Task: estimate the PBEsol+DMFT result for CNNbZr (P4/mmm, No. 123).
Answer: largest lasting moment of a d shell in the paramagnet 0.059 μB, largest instantaneous moment of a d shell 1.648 μB and mass enhancement of the quasiparticles 1.062

Task: estimate the PBEsol+DMFT result for SrNiSi (P4/nmm).
Answer: largest lasting moment of a d shell in the paramagnet 0.051 μB, largest instantaneous moment of a d shell 0.968 μB and mass enhancement of the quasiparticles 1.109

Q: What does PBEsol+DMFT give for the Ti-Al compound TiAl4 (I4/m, No. 87)?
A: The largest lasting moment of a d shell in the paramagnet is 0.230 μB, the largest instantaneous moment of a d shell is 1.679 μB and the mass enhancement of the quasiparticles is 1.121.

Task: estimate the PBEsol+DMFT result for the Cr-Mo-Au compound CrMoAu10 (C2/m, No. 12).
Answer: largest lasting moment of a d shell in the paramagnet 4.478 μB and largest instantaneous moment of a d shell 4.540 μB

Task: estimate the PBEsol+DMFT result for Mn2FeGe (P4/mmm).
Answer: largest lasting moment of a d shell in the paramagnet 2.129 μB and largest instantaneous moment of a d shell 2.731 μB

Q: What does PBEsol+DMFT give for NiPtAl2 (Fm-3m)?
A: The largest lasting moment of a d shell in the paramagnet is 0.060 μB, the largest instantaneous moment of a d shell is 0.925 μB and the mass enhancement of the quasiparticles is 1.131.

Q: What does PBEsol+DMFT give for the Ni-Al compound Ni2Al (Fd-3m, No. 227)?
A: The largest lasting moment of a d shell in the paramagnet is 0.121 μB, the largest instantaneous moment of a d shell is 1.012 μB and the mass enhancement of the quasiparticles is 1.461.

Task: estimate the PBEsol+DMFT result for CaRu2Zn2B (calcium ruthenium zinc boride) (P4/mmm, No. 123).
Answer: largest lasting moment of a d shell in the paramagnet 0.155 μB, largest instantaneous moment of a d shell 1.400 μB and mass enhancement of the quasiparticles 1.211

Q: What does PBEsol+DMFT give for BaFe2PAs (I4mm) (+1.5% uniaxial strain along [100])?
A: The largest lasting moment of a d shell in the paramagnet is 0.318 μB, the largest instantaneous moment of a d shell is 1.770 μB and the mass enhancement of the quasiparticles is 1.459.

Task: estimate the PBEsol+DMFT result for the Nb-Sn compound NbSn (P213, No. 198).
Answer: largest lasting moment of a d shell in the paramagnet 0.109 μB, largest instantaneous moment of a d shell 1.771 μB and mass enhancement of the quasiparticles 1.120

Task: estimate the PBEsol+DMFT result for La2CoNiSe6 (lanthanum cobalt nickel selenide) (R-3, No. 148).
Answer: largest lasting moment of a d shell in the paramagnet 0.502 μB, largest instantaneous moment of a d shell 1.455 μB and mass enhancement of the quasiparticles 1.513

Q: What does PBEsol+DMFT give for Na2IrNi (R3m)?
A: The largest lasting moment of a d shell in the paramagnet is 0.376 μB, the largest instantaneous moment of a d shell is 1.070 μB and the mass enhancement of the quasiparticles is 1.536.

Task: estimate the PBEsol+DMFT result for Cs2NiBr5 (cesium nickel bromide) (I4mm, No. 107).
Answer: largest lasting moment of a d shell in the paramagnet 1.045 μB and largest instantaneous moment of a d shell 1.399 μB

Task: estimate the PBEsol+DMFT result for CsCl-type AlRh (ε_biax = -2% in the (111) plane).
Answer: largest lasting moment of a d shell in the paramagnet 0.038 μB, largest instantaneous moment of a d shell 1.113 μB and mass enhancement of the quasiparticles 1.065

Task: estimate the PBEsol+DMFT result for the Sc-Co-Cd-In compound Sc3Co6CdIn2 (C2/m, No. 12).
Answer: largest lasting moment of a d shell in the paramagnet 0.203 μB, largest instantaneous moment of a d shell 1.396 μB and mass enhancement of the quasiparticles 1.507

Q: What does PBEsol+DMFT give for Sr2NbO4 (strontium niobium oxide) (I4/mmm, No. 139) (uniaxially strained by +1% along [110])?
A: The largest lasting moment of a d shell in the paramagnet is 0.365 μB, the largest instantaneous moment of a d shell is 1.494 μB and the mass enhancement of the quasiparticles is 1.391.